## OH⁻ formation from gaseous MoO(OH) by electron-induced ion-pair dissociation, leaving MoO⁺
r²SCAN-D4//ωB97X-D3(BJ) results
remark: not checked against measurements; a ground state's spin is unsure
thermochemical threshold energy at 0 K: 10.94 eV

## electron-induced ion-pair dissociation of gaseous Pt(CO)3(PH3) into PH3⁺ and Pt(CO)3⁻
PBE0-D3(BJ)//ωB97X-D3(BJ) results
remark: not checked against measurements
thermochemical threshold energy at 0 K: 9.04 eV

## gas-phase electron-impact dissociative ionization CH2ClCH2Cl + e⁻ → CH2ClCH2⁺ (rearranged) + Cl + 2e⁻, parent molecule: 1,2-dichloroethane
ωB97M-V//ωB97X-D3(BJ) results
thermochemical threshold energy at 0 K: 11.13 eV

## the gas-phase dissociative ionization e⁻ + SiOBr2 → SiOBr⁺ + Br + 2 e⁻
r²SCAN-D4//ωB97X-D3(BJ) results
remark: not checked against measurements
thermochemical threshold energy at 0 K: 12.68 eV

## gas-phase dissociative electron attachment e⁻ + AsCl2(NHtBu) → AsCl2 + NHtBu⁻
r²SCAN-D4//ωB97X-D3(BJ) results
remark: not checked against measurements
thermochemical threshold energy at 0 K: 1.98 eV

## the gas-phase dissociative electron attachment e⁻ + Ni(dmap)2 → Ni(dmap)⁻ + dmap, dmap: 1-dimethylamino-2-propoxo
B2GP-PLYP-D3(BJ)//ωB97X-D3(BJ) results
remark: not checked against measurements; the double hybrid and the other functionals disagree; a ground state's spin is unsure; an electronic state is unsure
thermochemical threshold energy at 0 K: 4.86 eV

## gas-phase dissociative electron attachment e⁻ + LaHEt2 → LaHEt + C2H5⁻
ωB97M-V//ωB97X-D3(BJ) results
remark: not checked against measurements
thermochemical threshold energy at 0 K: 3.00 eV

## gas-phase ion-pair formation e⁻ + As(vinyl)3 → As(vinyl)2⁺ + C2H3⁻ + e⁻
r²SCAN-D4//ωB97X-D3(BJ) results
remark: not checked against measurements
thermochemical threshold energy at 0 K: 9.56 eV